Simulation summary

We ran PBEsol ΔSCF on r2SCAN geometries on a Ti atom (bonded to 5 N at 2.02 to 2.21 Å; 2.2 Å from the defect's centre; in the electrode's outer plane) at an O vacancy (2.2 Å into the amorphous Al2O3 from the electrode's outer plane) in a stack of metal-insulator-metal stack (amorphous Al2O3, TiN(001) electrodes) (remark: atoms' shifts narrowly missed their lab check; one small model of the interface; the stack has a lower, rebuilt form) and found that its core-level Ti 2p binding-energy shift (relative to the same atom without the defect) is -0.07 eV, its initial-state part of the Ti 2p shift (relative to the same atom without the defect) is -0.07 eV and its final-state (screening) part of the Ti 2p shift (relative to the same atom without the defect) is 0.00 eV.

We ran LAK ΔSCF on r2SCAN geometries on a Ti atom (bonded to 1 C at 2.12 Å, 4 Al at 2.80 to 3.05 Å and 4 Ti at 2.90 to 2.93 Å; 2.1 Å from the defect's centre; 4.1 Å into the electrode from the electrode's outer plane) at a C vacancy (2.0 Å into the electrode from the electrode's outer plane) in a stack of metal-insulator-metal stack (amorphous HfO2, Ti3AlC(001) electrodes) (remark: atoms' shifts narrowly missed their lab check; one small model of the interface; the stack's own moments are left out) and found that its core-level Ti 2p binding-energy shift (relative to the same atom without the defect) is -0.27 eV.

We ran r2SCAN ΔSCF on the vacancy-titanium pair (V(O)–Ti(Zr)) in monoclinic zirconium dioxide (charge +2, on the O site with 3 Zr at 2.05 to 2.16 Å, atom: Ti with 6 O at 1.89 to 2.27 Å, part of the defect) (remark: such values missed their lab check, which had only other elements) and found that its core-level Ti 2p binding-energy shift (relative to Ti on Zr's site at charge 0) is 0.33 eV, its initial-state part of the Ti 2p shift (relative to Ti on Zr's site at charge 0) is 0.25 eV and its final-state (screening) part of the Ti 2p shift (relative to Ti on Zr's site at charge 0) is 0.08 eV.

When Ti on Mo's site next to interstitial H in 2H-MoS2 in P63/mmc (2H polytype, at the measured lattice, charge -1, atom: Ti with 6 S at 2.39 to 2.42 Å, part of the defect) is calculated with r2SCAN ΔSCF (remark: such values missed their lab check, which had only other elements), the core-level Ti 2p binding-energy shift (relative to Ti on Mo's site at charge -2) is 0.50 eV, the initial-state part of the Ti 2p shift (relative to Ti on Mo's site at charge -2) is 0.52 eV and the final-state (screening) part of the Ti 2p shift (relative to Ti on Mo's site at charge -2) is -0.02 eV.

We ran r2SCAN ΔSCF on the titanium-aluminum pair (Ti(Hf)–Al(Hf)) in monoclinic hafnia in P21/c (charge -1, atom: Ti with 7 O at 1.89 to 2.32 Å, part of the defect) (remark: such values missed their lab check, which had only other elements) and found that its core-level Ti 2p binding-energy shift (relative to Ti on Hf's site at charge 0) is -0.29 eV, its initial-state part of the Ti 2p shift (relative to Ti on Hf's site at charge 0) is -0.33 eV and its final-state (screening) part of the Ti 2p shift (relative to Ti on Hf's site at charge 0) is 0.04 eV.

We ran PBEsol ΔSCF on r2SCAN geometries on the titanium-aluminum pair (Ti(Ga)–Al(Ga)) in beta-gallium(III) oxide (charge +1, on the Ga site with 6 O at 1.94 to 2.07 Å, atom: Ti with 6 O at 1.88 to 2.11 Å, part of the defect) (remark: such values missed their lab check, which had only other elements; less sure, as charge may have moved towards the hole) and found that its core-level Ti 2p binding-energy shift (relative to Ti on Ga's site at charge +1) is 0.02 eV.